Crystal	Symmetry	Theory	Result
Mg6IrIn2	Immm	DFT-r2SCAN	worst-axis resistivity scaling figure of merit ρ_0 × λ 19.1 ×10⁻¹⁶ Ω m²
AgNi2La5	I4/mcm, No. 140	DFT-r2SCAN	worst-axis resistivity scaling figure of merit ρ_0 × λ 25.4 ×10⁻¹⁶ Ω m²; spin polarization of the current 2 %
IrV2Te6	C2/m	DFT-r2SCAN	worst-axis resistivity scaling figure of merit ρ_0 × λ 458 ×10⁻¹⁶ Ω m²
AlCuZr	Imm2, No. 44	DFT-r2SCAN	worst-axis resistivity scaling figure of merit ρ_0 × λ 24.2 ×10⁻¹⁶ Ω m²
Pd7Sb3	C2/m, No. 12	DFT-r2SCAN	worst-axis resistivity scaling figure of merit ρ_0 × λ 19.1 ×10⁻¹⁶ Ω m²
SrRh5As2	Immm	DFT-r2SCAN	worst-axis resistivity scaling figure of merit ρ_0 × λ 20.8 ×10⁻¹⁶ Ω m²
Cu2RhMg	I-4m2, No. 119	DFT-r2SCAN	worst-axis resistivity scaling figure of merit ρ_0 × λ 11.5 ×10⁻¹⁶ Ω m²
Zr6RuAl2	P-62m	DFT-r2SCAN	worst-axis resistivity scaling figure of merit ρ_0 × λ 24.3 ×10⁻¹⁶ Ω m²